| formula | space group | functional | wavelength (dip in reflectance) [nm] | reflectance (dip in reflectance) [%] |
|---|---|---|---|---|
| NiAuAl4 | P4/mmm | r²SCAN | 520 | 23 |
| cubic MgPtAs | F4̄3m, No. 216 | r²SCAN | 500 | 28 |
| cubic CuInGa | F4̄3m, No. 216 | r²SCAN | 690 | 53 |
| rhombohedral YNiCuAl | R3m, No. 160 | r²SCAN | 550 | 53 |
| hexagonal Mg₂Ni₃Ga | P6₃/mmc, No. 194 | r²SCAN | 430 | 44 |
| cubic Zn₃Ga | Pm3̄m, No. 221 | r²SCAN | 570 | 78 |
| YScPtAu | P4mm | r²SCAN | 450 | 23 |
| Ba3Fe2GaO9 | P-3m1 | r²SCAN+U | 520 | 19 |
| monoclinic Sc₄RuTe | P2₁/m, No. 11 | r²SCAN | 500 | 42 |
| tetragonal LaRuIn₅ | P4/mmm, No. 123 | r²SCAN | 670 | 52 |
| cubic Zr₄Cu₂C | Fd3̄m, No. 227 | r²SCAN | 530 | 41 |
| tetragonal Ti₂NbFe | P4/mmm, No. 123 | r²SCAN | 460 | 53 |
| rhombohedral Ti₈C₄N | R3̄m, No. 166 | r²SCAN | 450 | 40 |
| cubic MoCr | Pm3̄m, No. 221 | r²SCAN | 440 | 57 |
| orthorhombic Ba₂AlGe₂ | Ibam, No. 72 | r²SCAN | 420 | 36 |
| tetragonal V₅Mo₄Ni | P4/mmm, No. 123 | r²SCAN | 420 | 56 |
| monoclinic NbVGe₄ | C2/m, No. 12 | r²SCAN | 630 | 52 |
| orthorhombic MgZnGa₄ | Pmmm, No. 47 | r²SCAN | 720 | 84 |
| NiAlSi | R-3m | r²SCAN | 580 | 33 |
| tetragonal tantalum digermanide | P4/nmm, No. 129 | r²SCAN | 690 | 39 |
| tetragonal LaRuAsO | P4/nmm, No. 129 | r²SCAN | 470 | 32 |
| LaYPd4Ge2 | P-6m2 | r²SCAN | 530 | 29 |
| rhombohedral Mg₂Nb₂Ir₃ | R3̄m, No. 166 | r²SCAN | 420 | 46 |
| ThPt2Ge2 | P4/nmm | r²SCAN | 530 | 44 |
| tetragonal Ba₂Mg | P4/mmm, No. 123 | r²SCAN | 410 | 48 |
| tetragonal In₄Se | I4/m, No. 87 | r²SCAN+rVV10 | 680 | 68 |
| tetragonal YGa₆ | P4/nbm, No. 125 | r²SCAN | 520 | 63 |
| monoclinic Sc₂Pd₂Ga | C2/c, No. 15 | r²SCAN | 450 | 41 |
| V2WCr | Fm-3m | r²SCAN | 400 | 56 |
| tetragonal AuSn₃P₂ | I4/mmm, No. 139 | r²SCAN | 520 | 69 |
| orthorhombic YScNi₂Zn | Imm2, No. 44 | r²SCAN | 470 | 50 |
| Sr5Si6 | Cmmm | r²SCAN | 730 | 26 |